Calculated properties

An O atom (bonded to 3 Ga; 2.95 Å from the defect) at an O vacancy holding one H (charge +1; as H on metal; the missing O was bonded to 2 In and 2 Ga; nearest metals Ga at 1.9 Å, In at 2.1 Å, In at 2.3 Å, Ga at 2.5 Å and Ga at 3.7 Å) in amorphous InGaO_x (In/Ga = 1/2) was studied in LAK on r2SCAN geometries (remark: such values missed their lab check; a learned potential made the glass; the structure isn't a minimum in HSE06), where its ¹⁷O quadrupolar coupling constant C_Q equals 4.08 MHz.
Within LAK on r2SCAN geometries, an O atom (bonded to 3 In and 1 Ga at 1.91 to 2.29 Å) in amorphous In-Ga-Zn-O (In:Ga:Zn = 3:2:1) (defect-free, quenched sample 7) (remark: such values missed their lab check; a learned potential made the glass) is found to have a ¹⁷O quadrupolar coupling constant C_Q of 2.89 MHz.
An O atom (bonded to 2 In and 1 Ga; 2.60 Å from the defect) at interstitial H (charge -1; as H on metal; nearest metals In at 1.8 Å, In at 2.1 Å, In at 3.1 Å, Ga at 3.3 Å and Ga at 3.3 Å) in amorphous InGaO_x (In/Ga = 1/1) was studied in LAK on r2SCAN geometries (remark: such values missed their lab check; a learned potential made the glass; usually not the lowest form at this charge; includes a lasting rearrangement of the glass), where its ¹⁷O quadrupolar coupling constant C_Q equals 4.55 MHz.
An O atom (bonded to 1 In and 2 Ga; 3.74 Å from the defect) at an O vacancy (charge 0; the missing O was bonded to 3 Ga; nearest metals Ga at 1.5 Å, Ga at 1.5 Å, Ga at 3.4 Å, Ga at 3.7 Å and Ga at 3.7 Å) in amorphous InGaO_x (In/Ga = 1/5) was studied in LAK on r2SCAN geometries (remark: such values missed their lab check; a learned potential made the glass; includes a lasting rearrangement of the glass; the sign means little, as η is near 1), where its ¹⁷O quadrupolar coupling constant C_Q equals 3.82 MHz.
An O atom (bonded to 3 In and 1 Zn; 3.19 Å from the defect) at interstitial H (charge -1; as a hydroxyl; nearest metals Zn at 2.1 Å, Zn at 2.4 Å, In at 2.7 Å, In at 2.8 Å and In at 2.9 Å) in amorphous InZnO_x (In/Zn = 2/1) was studied in DFT-r2SCAN (remark: such values missed their lab check; a learned potential made the glass; it may ionize in a larger cell; metals trap two of the electrons, and in HSE06 such forms are almost never as stable as charge +1), where its ¹⁷O quadrupolar coupling constant C_Q equals -2.42 MHz and its quadrupolar asymmetry parameter ηQ equals 0.36.
An O atom (bonded to 1 In, 1 Ga and 2 Zn; 2.78 Å from the defect) at interstitial H (charge -1; as H on metal; nearest metals Ga at 1.6 Å, Zn at 2.3 Å, Zn at 2.4 Å, Ga at 2.7 Å and Zn at 3.1 Å) in amorphous In-Ga-Zn oxide (In:Ga:Zn = 1:3:2) was studied in HSE06 on r2SCAN geometries (remark: such values missed their lab check; a learned potential made the glass; usually not the lowest form at this charge), where its ¹⁷O quadrupolar coupling constant C_Q equals -1.82 MHz.
An O atom (bonded to 1 In and 3 Ga; 3.63 Å from the defect) at an O vacancy (charge 0; the missing O was bonded to 1 In and 2 Ga; nearest metals In at 1.8 Å, Ga at 1.8 Å, Ga at 2.7 Å, Ga at 3.0 Å and In at 3.6 Å) in amorphous In-Ga oxide (In:Ga = 2:1) was studied in HSE06 on r2SCAN geometries (remark: such values missed their lab check; a learned potential made the glass; the structure isn't a minimum in HSE06; it may ionize in a larger cell), where its ¹⁷O quadrupolar coupling constant C_Q equals 4.15 MHz.
An O atom (bonded to 2 In and 2 Zn at 2.02 to 2.22 Å) in amorphous In-Ga-Zn-O (In:Ga:Zn = 5:1:6) (defect-free, quenched sample 5) was studied in r2SCAN with semicore states (remark: such values missed their lab check; a learned potential made the glass), where its ¹⁷O quadrupolar coupling constant C_Q equals -1.94 MHz.
Within HSE06 on r2SCAN geometries, an O atom (bonded to 1 Ga and 3 Zn; 3.80 Å from the defect) at an O vacancy (charge 0; the missing O was bonded to 1 Ga and 3 Zn; nearest metals Ga at 1.6 Å, Zn at 1.7 Å, Zn at 2.6 Å, Zn at 2.8 Å and Ga at 3.2 Å) in amorphous GaZnO_x (Ga/Zn = 1/5) (remark: such values missed their lab check; a learned potential made the glass) is found to have a ¹⁷O quadrupolar coupling constant C_Q of -3.10 MHz.
An O atom (bonded to 2 In and 2 Zn; 3.64 Å from the defect) at interstitial H (charge -1; as a hydroxyl; nearest metals Zn at 2.2 Å, Zn at 2.2 Å, Zn at 2.6 Å, In at 2.7 Å and In at 2.9 Å) in amorphous InZnO_x (In/Zn = 1/2) was studied in LAK on r2SCAN geometries (remark: such values missed their lab check; a learned potential made the glass; it may ionize in a larger cell; metals trap two of the electrons, and in HSE06 such forms are almost never as stable as charge +1), where its ¹⁷O quadrupolar coupling constant C_Q equals 2.51 MHz.
Within r2SCAN with semicore states, an O atom (bonded to 1 In and 2 Ga at 1.84 to 2.11 Å) in amorphous In-Ga-Zn-O (In:Ga:Zn = 1:3:6) (defect-free, quenched sample 8) (remark: such values missed their lab check; a learned potential made the glass) is found to have a ¹⁷O quadrupolar coupling constant C_Q of 4.81 MHz.
Within r2SCAN with semicore states, an O atom (bonded to 1 In, 1 Ga and 1 Zn at 1.80 to 2.10 Å) (the higher in coupling of 2 such) in amorphous In-Ga-Zn-O (In:Ga:Zn = 1:1:2) (defect-free, quenched sample 8) (remark: such values missed their lab check; a learned potential made the glass) is found to have a ¹⁷O quadrupolar coupling constant C_Q of 4.66 MHz.